Simulation summary

- nitrided SiO$_{2}$ on the (0001) and (000-1) faces of 4H-SiC, Si atom (bonded to 3 O at 1.61 to 1.66 Å and 1 Si at 2.48 Å; 1.3 Å from the defect's centre; 4.0 Å into the amorphous SiO2 from the interface at the C face (000-1) of 4H-SiC) at an O vacancy (charge 0; 4.3 Å into the amorphous SiO2 from the interface at the C face (000-1) of 4H-SiC) in a stack: r2SCAN ΔSCF on HSE06 geometries (remark: atoms' shifts narrowly missed their lab check; one small model of the interface; the frozen core made Si's shifts 12% too large in test molecules; includes this model's interface dipole) core-level Si 2p binding-energy shift (relative to the mean line inside the 4H-SiC without the defect) 1.98 eV